Compound; Case; Functional; Remark; Core-level Ta 4f7/2 binding-energy shift (relative to the substrate's own line) [eV]
bare cubic TaN(100), distorted; "surface Ta atom (bonded to 4 N, and to C of the adsorbate; 0.7 Å below the adsorbate-free surface's top heavy atom; one of 2 alike) beside reacted CF2 (split into C (on N and Ta) and 2 × F (on Ta)), coverage 0.65 per nm²"; PBEsol ΔSCF on r²SCAN+rVV10 geometries; "its lab check passed, but had no case like this; the thin slab distorts; the surface is metastable, as it has a lower form; the slab is probably too thin, so it may be 0.4 eV off; other products may be lower"; -0.44